Simulation summary

We ran one-shot HSE06 on r²SCAN+rVV10 orbitals and geometries on a freestanding HfO2 membrane with (010) faces and 6 cation layers, derived from the polar oIII polymorph (Pca2_1) (polar axis c, 2×1 cell, bare, doped with 2 La for Hf and 1 O vacancy per 53 Å² cell, dopants in the second cation layer at the face with the higher vacuum level before doping) (remark: the same calculation in r2SCAN+rVV10 missed its lab check; includes the doped film's leaving its phase with the dopants in the middle) and found that its segregation energy E_seg relative to the centre of the film (negative if favourable) is -0.168 eV per La.
We ran binary-encounter-Bethe (BEB) theory on Hartree-Fock orbitals with an ωB97M-V threshold on gaseous CrI (name: chromium monoiodide) (remark: not checked against measurements; its ionization threshold is unsure) and found that its Maxwellian-averaged ionization rate coefficient at an electron temperature of 2 eV is 1.1e-15 m³/s, its Maxwellian-averaged ionization rate coefficient at an electron temperature of 3 eV is 6.3e-15 m³/s, its Maxwellian-averaged ionization rate coefficient at an electron temperature of 5 eV is 2.9e-14 m³/s and its Maxwellian-averaged ionization rate coefficient at an electron temperature of 10 eV is 1.1e-13 m³/s.
We ran optB86b-vdW on a bilayer of GaSe-type Ga2SSe (S-Ga-Ga-Se from the bottom) on ZrS2 sliding from AbC AbbA to AbC BccB stacking (registry given bottom first, anions in caps, strained to a shared lattice constant a) (remark: not checked against measurements) and found that its lattice constant a is 3.669 Å, its change in the potential step ΔV = V(vacuum above) − V(vacuum below) is -11.6 mV and its 2D switchable OOP polarization (half the absolute change in dipole moment per area) is 0.051 pC/m.
When an N atom (in C9H24HfN3; bonded to 2 C and Hf; one of 3 alike) of the adsorbed product of the step O-H* + Hf(NEtMe)4 → O-Hf(NEtMe)3* + HNEtMe on hydroxylated (0001) surface of α-Al2O3 with OH coverages of 5.1 nm⁻² (terminal) and 5.1 nm⁻² (bridging) (surface concentration Γ = 0.73 nm⁻²) is calculated with HSE06 ΔSCF on r²SCAN+rVV10 geometries (remark: not checked against measurements; the product may have lower forms), the N 1s core-level shift relative to N bonded to 2 C and one Hf in gas-phase Hf(NEtMe)4 is -0.32 eV.
When an unsupported 8-cation-layer ZrO2 (112) slab cleaved from the tetragonal P42/nmc phase (indexed with a = 3.6 Å, b = 3.6 Å, c = 5.2 Å, 2 × (O → 2 F) per 37 Å² surface cell on each side) is calculated with one-shot HSE06 on r²SCAN+rVV10 orbitals and geometries (remark: not checked against measurements; the bare film is only metastable; it may have no barrier to the lower form; only metastable), the ΔE per O → 2 F exchange vs. the bare slab (HF in, H2O out, negative if favorable) is -2.525 eV and the change in ionization potential relative to the bare film (from the bulk VBM, averaged over both surfaces) is 2.35 eV.
We ran r2SCAN on a substrate-free layer, 4.88 nm thick, parallel to the (100) plane of PtAl in P2_13, no. 198 (projected on atom-centered spheres, at 300 K, transport along the better-conducting in-plane <100> axis, 40 atomic layers thick, two Al/Pt surfaces each cut 0.92 Å above the adjacent Al/Pt layer) and found that its fraction of the ballistic conductance carried by layer 1 from the top (Al/Pt) is 4.3 %, its fraction of the ballistic conductance carried by layer 2 from the top (Al/Pt) is 4.3 %, its fraction of the ballistic conductance carried by layer 3 from the top (Al/Pt) is 2.3 %, its fraction of the ballistic conductance carried by layer 4 from the top (Al/Pt) is 2.8 %, its fraction of the ballistic conductance carried by layer 5 from the top (Al/Pt) is 1.9 % and its fraction of the ballistic conductance carried by layer 6 from the top (Al/Pt) is 2.0 %.
When interstitial H near the interface of Al2SiO5 on GaN(0001) (1.8 Å into the amorphous Al2SiO5 from interface 1, the Ga face, (0001), of GaN against Al2SiO5, bonded to 1 O at charge +1, bonded to 1 Si at charge -1) is calculated with TASK (remark: one site in one model; includes a wider rearrangement of the stack; the H stays a proton, with its electrons on the stack's own atoms; not converged with the cell's size; its depth differs with its charge; the same calculation in HSE06 missed its lab check), the effective correlation energy U_eff at charge state 0 is -3.58 eV.
We ran DD-PBE0 on HSE06 geometries on F on N's site next to P on N's site in wurtzite GaN in P63mc (charge +1, spin 1/2, about C1 symmetry, nucleus: Ga with 4 N at 1.94 to 1.95 Å, 3.14 Å from the atom with the most spin) (remark: this charge is never the stable one) and found that its nuclear quadrupole coupling constant (NQCC) of gallium-69 is 4.99 MHz and its local spin population from Voronoi analysis is 0.008 electrons.
When perovskite-phase SrTiO3 with Ca occupying 1 of the Sr sites and Zr occupying 1 of the Ti sites in 8 formula units (monodomain at 0 K and constant strain, one unstressed quasi-random configuration, SG P1, pseudocubic lattice parameters a ≤ b ≤ c) is calculated with r²SCAN+rVV10 with PBEsol's Born charges and ε∞ (remark: this method missed its lab check; the perovskite cell's tilts and polarity may come from its cation order; the cell is polar, so this may be a frozen ferroelectric's response; omits the quantum motion that keeps real SrTiO3 non-polar), the smallest principal value of the zero-frequency dielectric tensor is 72.3, the intermediate principal static relative permittivity is 113 and the static relative permittivity ε_r (maximum principal value) is 140.
When the surface reaction HfH(NH2)Cl_ads → Hf(NH2)Cl_ads + H_ads on HfN(100), Hf/N termination is calculated with rev-vdW-DF2 (remark: this method missed its lab check), the intrinsic activation energy of the surface step, from the adsorbed reactant is 0.72 eV.
When Si on C's site next to interstitial F in 4H-SiC in P63mc (in its lowest form at each charge) is calculated with r2SCAN (remark: not checked against measurements), the (3+/+) thermodynamic transition level above the valence band edge is 0.27 eV, the linear pressure coefficient of ε(+3/+1) − E_VBM is 15 meV/GPa and the pressure dependence of the (+3/+1) level depth below E_C, d(E_C − E_T)/dP is -13 meV/GPa.
When a pair made of yttrium substituting for hafnium and sulfur substituting for oxygen (Y_Hf–S_O) in monoclinic HfO2 (charge 0, spin 1/2, on the O site with 3 Hf at a mean 2.08 Å, about C1 symmetry, nucleus: O with 3 Hf at 2.08 to 2.15 Å, 2.56 Å from the atom with the most spin) is calculated with r²SCAN on HSE06 geometries (remark: this charge is never the stable one; in a test radical the isotropic part was over 25% off the all-electron value), the ¹⁷O A_iso is -9.41 MHz and the ¹⁷O anisotropic HFCC A_aniso (A∥ = A_iso + 2A_aniso) is -6.32 MHz.
We ran r2SCAN on AuAl2 in Fm-3m, no. 225 (C1 fluorite lattice, fully relaxed shear along [110] on the (001) plane) (remark: past the first instability in r2SCAN) and found that its normal strain ε_n across the shear plane at γ = 14% is -1.5 %, its normal strain ε_n across the shear plane at γ = 17.5% is -2.2 %, its normal strain ε_n across the shear plane at γ = 21% is -2.7 %, its normal strain ε_n across the shear plane at γ = 22.8% is -2.9 %, its normal strain ε_n across the shear plane at γ = 24.5% is -3.0 % and its normal strain ε_n across the shear plane at γ = 26.2% is -3.3 %.
When the pre-reactive complex for gas-phase ligand exchange between WBr5 and Al(CH3)3 to form W(CH3)Br4 and Al(CH3)2Br (2S+1 = 2) is calculated with ωB97X-D3(BJ), the scissile W–Br bond distance is 2.49 Å, the W–Br Mayer BO (bond cleaved in the reaction) is 0.89, the scissile Al–C bond distance is 1.97 Å, the Al–C Mayer BO (bond cleaved in the reaction) is 1.03, the d(W–C) for the bond formed by the reaction is 4.05 Å and the W–C Mayer BO (bond made in the reaction) is 0.02.
When an ordered monolayer of the amine C12H27N (R-NH2 → RNH2*, R = dodecyl) on bare Ta(110) (5.21 molecules per nm², 2 per cell) is calculated with BEEF-vdW on rev-vdW-DF2 geometries (remark: not checked against measurements), the energy of reaction per attached molecule starting from the unfunctionalised substrate and the gas (negative if downhill) is -1.39 eV and the WF of the uncoated surface is 5.01 eV.
We ran HSE06 on r²SCAN geometries on an O atom (bonded to 4 In; 3.84 Å from the defect) at an O vacancy (charge +2; the missing O was bonded to 4 In; nearest metals In at 2.3 Å, In at 2.7 Å, In at 2.7 Å, In at 2.9 Å and In at 3.5 Å) in a-In-Zn-O (cation ratio In:Zn = 5:1) (remark: such values missed their lab check; a learned potential made the glass; includes a lasting rearrangement of the glass) and found that its ¹⁷O quadrupole coupling C_Q (eQV_zz/h) is 0.74 MHz.
We ran TASK on an O vacancy with 2 N in place of 2 O beside it near the interface of orthorhombic HfO2(100) on amorphous SiO2 (at a depth of 0.3 Å in orthorhombic HfO2, measured from interface 1) (remark: one site in one model; a metastable level in HSE06; the defect moves or rebonds away from this site; includes a wider rearrangement of the stack; the same calculation in HSE06 missed its lab check) and found that its ε(+2/+1) − E_VBM (orthorhombic HfO2) is 1.03 eV, its ε(+1/0) − E_VBM (orthorhombic HfO2) is 0.97 eV, its ε(0/-1) − E_VBM (orthorhombic HfO2) is 5.43 eV and its ε(-1/-2) − E_VBM (orthorhombic HfO2) is 3.84 eV.
When an O atom (neighbours In at 2.09 Å (which has 5 O), In at 2.10 Å (5 O), In at 2.23 Å (6 O); 2.7 Å from the defect) at an O vacancy holding one H (charge +1; as H on metal; the missing O was bonded to 2 In and 1 Ga; nearest metals Ga at 2.0 Å, In at 2.1 Å, In at 2.2 Å, In at 3.4 Å and In at 3.6 Å) in a-In-Ga-O (cation ratio In:Ga = 2:1) is calculated with HSE06 on r²SCAN geometries (remark: such values missed their lab check; a learned potential made the glass; includes a lasting rearrangement of the glass), the ¹⁷O quadrupole coupling C_Q (eQV_zz/h) is 5.57 MHz and the asymmetry parameter η of the electric field gradient tensor is 0.75.
When the reactant complex of the gas-phase protolysis WO(OH)2F2 + H2O → WO(OH)3F + HF (singlet) is calculated with ωB97X-D3(BJ), the d(H–F) for the bond formed by the reaction is 2.64 Å and the H–F Mayer BO (bond made in the reaction) is 0.00.
When the reaction Zn-O + H2 → Zn-H + H-O of one molecule with one Zn-O bond in amorphous Zn2SiO4 (lowest found in a search over such bonds) is calculated with PBE0-D3(BJ) on r²SCAN+rVV10 geometries (remark: barely checked against measurements; a learned potential made the glass; probably about 0.2 eV too low, to judge by coupled cluster on molecules; the search is unsure in glasses with a metal; reducing the cations instead may be far more favourable; the attacked bond doesn't fully break; a higher saddle may lie on the way), the energy of the transition state with respect to the separated reactants (free molecule and glass) is 0.01 eV.
When an F atom (in C5HF6O2; bonded to C; one of 6 alike) of reacted hexafluoroacetylacetone (enol) (split into C5HF6O2 (on Y) and H (on O)) on hydroxylated bixbyite Y2O3(111), with 3.1 bridging OH per nm² (coverage 0.52 per nm²) is calculated with r²SCAN+rVV10 (remark: other products may be lower), the F-C bond distance is 1.34 Å and the perpendicular height above the outermost heavy atom of the adsorbate-free substrate is 3.8 Å.
When the etch step *ZnF2 + *O + HF(g) + H2O(g) → *ZnF2-F + *O-H + H2O(g), where F is shared with Zn and Zn (HF splitting its H-F bond over ZnF2 and O, with H2O as the proton's relay) on fluorinated wurtzite ZnO(0001), with 5.6 bridging F per nm² (cell area 1.08 nm²) is calculated with r²SCAN+rVV10 (remark: not checked against measurements; a higher saddle may lie on the way; other bonds change too; the barrier may be largely the molecule's release from another site; the polar slab has an unscreened field; the product isn't quite the equation's), the reverse barrier from the adsorbed products is 1.06 eV.
We ran r²SCAN+rVV10 with HSE06 band edges on fluorine substituting for arsenic (F_As) in ordered AlSb0.75As0.25 in P-43m, no. 215 (ordered phase of the alloy) (remark: such peaks were too low in GaN) and found that its PL peak position for radiative electron capture by the +2 charge state is 0.58 eV.
We ran PBEsol on the [010] step on the (100) surface of Pt in Fm-3m, no. 225 (obtained from the unreconstructed stepped (301) surface with single-layer steps and 5.9 Å terraces) (remark: such dipoles came out smaller than the few measured ones) and found that its step dipole per period along the edge (positive values lower the work function) is 0.177 D.